Simulation summary

Task: estimate the PET-OMat-S (machine-learned potential) result for La2SnSe [R-3m, #166] (remark: without LO-TO splitting).
Answer: highest-frequency Γ mode without LO–TO splitting 141 cm-1

Q: What does HSE06 give for LaMn2Ga2 [I4/mmm, #139] (remark: not the ground state)?
A: The bulk modulus is 66 GPa.

Task: estimate the revTPSS result for Co3Ni [Pm-3m, #221] (1.5 GPa).
Answer: N(E) within ~0.2 eV of E_F 1.003 states/eV per atom, mean Fermi speed 3.116 10⁵ m/s, spin polarization around the Fermi energy -70.99 % and maximum atom-resolved spin moment 1.682 Bohr magnetons

Task: estimate the r2SCAN result for AgAl4Si [P4/mmm].
Answer: ΔH_f 0.1 eV atom⁻¹

Q: What does PBEsol give for ScGa2 [P6/mmm, #191] (remark: without LO-TO splitting)?
A: The highest-frequency Γ mode without LO–TO splitting is 250 cm-1.

Task: estimate the HSE06 result for Cd3N2 [C2/m, #12].
Answer: V/N 15 Å3/atom

Q: What does r2SCAN give for In2GaAl2Sb5 [R3m] (at 2 GPa)?
A: The a-axis length is 4.412 Å, the cell parameter along the c axis is 54.16 Å, the theoretical density is 5.250 g/cm^3, the average nearest-neighbor distance is 2.677 Å, the shortest Ga–X distance (X in the first shell) is 2.635 Å and the largest Ga–ligand distance in the first coordination shell is 2.678 Å.

Q: What does HSE06 give for SrLaAg2Ga2 [P-3m1]?
A: The lowest zone-center optical phonon frequency (negative if imaginary) is 72.48 cm-1.

Task: estimate the HSE06+D3(BJ) result for gamma-SeO2 [Pmc2_1, #26].
Answer: computed minimum direct energy gap 5.496 eV

Q: What does optB88-vdW give for Pt2PdSn [P4/mmm, #123]?
A: The N(E) within ~0.4 eV of E_F is 0.350 states/eV per atom.

Q: What does optB88-vdW give for Ag2H6N2IBr [Pm, #6]?
A: The V/N is 15 Å3/atom.

Task: estimate the HSE06 result for Cs2CdS2 [Ibam, #72] (under biaxial strain of +1.6% in the (010) plane).
Answer: computed minimum direct energy gap 3.205 eV